Calculated properties

compound & space group & system & functional & remark & surface energy σ [J/m²] \\
\hline
C5H10N7NaO2 & P-1 & (101) surface, H2O-terminated, with N beneath & r²SCAN+rVV10 & - & 0.23 \\
FeTa2O6 & P42/mnm & (001) surface, ending in half a plane of FeO2 over Ta & r²SCAN+U & - & 1.31 \\
ScAl3C3 & P63/mmc & (10-10) surface, ending in Al2C (out of Al3C3) over AlC2 (out of Al3C3) and 2 Sc & r2SCAN meta-GGA & - & 2.06 \\
HfSc5N4 & C2/m & (001) surface, terminated by a half layer of Sc, with Sc and N beneath & r2SCAN meta-GGA & - & 1.80 \\
ordered Ga1.5Al0.5O3 & P-1 & (001) surface, terminated by 2 O, with GaAl beneath & r2SCAN meta-GGA & - & 1.49 \\
ZnRhZr & Cmcm & (010) surface, terminated by a half layer of Zn, with Rh beneath & r2SCAN meta-GGA & - & 1.80 \\
K2NaInSb2 & Cmce & (130) surface, ending in K over Sb, K, NaIn, Sb, K and Sb & r²SCAN+rVV10 & - & 0.36 \\
PtNi3Si4 & P21/m & (012) surface, terminated by 4 Si, with Ni3Pt beneath & r2SCAN meta-GGA & - & 1.56 \\
Al4AuCu & P4/mmm & (101) surface, Al-terminated, with Al and CuAu beneath & r2SCAN meta-GGA & - & 1.30 \\
TiSe3 & P21/m & (10-1) surface, Se-terminated, with 2 Se beneath & r²SCAN+rVV10 & - & 0.27 \\
D019 AlTi3 & - & (10-10) surface, TiAl-terminated, with 2 Ti beneath & r2SCAN meta-GGA & - & 2.17 \\
ReO2F3 & P21/c & (10-4) surface, terminated by OF (out of ReO2F2), with ReOF (out of ReO2F2) and F beneath & r²SCAN+rVV10 & - & 0.17 \\
alpha-P3N5 & C2/c & (20-1) surface, ending in half a plane of P over P and N & r2SCAN meta-GGA & - & 1.72 \\
SrSiS3 & C2/m & (11-1) surface, S-terminated, with S and SiS beneath & r2SCAN meta-GGA & - & 0.23 \\
Cr3B4 & Immm & (001) surface, Cr-terminated, with B beneath & r2SCAN meta-GGA & - & 2.53 \\
CaNb2O6 & Pbcn & (010) surface, ending in 2 O over 2 O and 2 O & r2SCAN meta-GGA & - & 0.94 \\
full-Heusler VFe2Si & - & (110) surface, VFe2Si-terminated, with VFe2Si beneath & r2SCAN meta-GGA & - & 2.39 \\
NiCs3F7 & P4/mbm & (110) surface, terminated by a half layer of Cs2F2, with Cs beneath & r²SCAN+U & - & 0.23 \\
Re2ScO6 & P21/c & (11-1) surface, O-terminated, with 2 O beneath & r2SCAN meta-GGA & - & 1.49 \\
FeCoSn4 & I422 & (100) surface, ending in 2 Sn over FeCo & r2SCAN meta-GGA & - & 0.76 \\
Rb2O2 & Immm & (011) surface, Rb-terminated, with O beneath & r2SCAN meta-GGA & The ionisation energy lies outside the usual range, so it may be wrong & 0.17 \\
Y2NiIr4Si3 & P-4m2 & (112) surface, ending in IrSi over Y2NiIr2Si & r2SCAN meta-GGA & - & 1.75 \\
Ta5Ge3 & I4/mcm & (101) surface, Ta-terminated, with Ge beneath & r2SCAN meta-GGA & - & 1.91 \\
Ba2SrRuO6 & I4/m & (100) surface, ending in O over O and Ba2SrRuO2 & r2SCAN meta-GGA & - & 0.65 \\
Pt2ErSi2 & I4/mmm & (103) surface, Pt-terminated, with Si beneath & r2SCAN meta-GGA & - & 1.22 \\
AlNi2O4 & Fd-3m & (110) surface, terminated by a half layer of NiO2, with NiAlO2 beneath & r2SCAN meta-GGA & - & 1.76 \\
fibrous red P & - & (-111) surface, terminated by 12 P, with P beneath & r²SCAN+rVV10 & - & 0.14 \\
ThRhSi3 & I4mm & (100) surface, ending in ThRhSi3 over ThRhSi3 & r2SCAN meta-GGA & - & 1.36 \\
RhF3 & R-3c & (10-10) surface, ending in RhF3 over RhF3 & r2SCAN meta-GGA & - & 1.56 \\
α-Tb2Si2O7 & - & (01-1) surface, O-terminated, with TbO2 beneath & r2SCAN meta-GGA & - & 1.24 \\
Ti3CN2 & Immm & (001) surface, TiN-terminated, with TiC beneath & r2SCAN meta-GGA & - & 2.86 \\
IO2F & P212121 & (100) surface, F-terminated, with I and O beneath & r²SCAN+rVV10 & - & 0.40 \\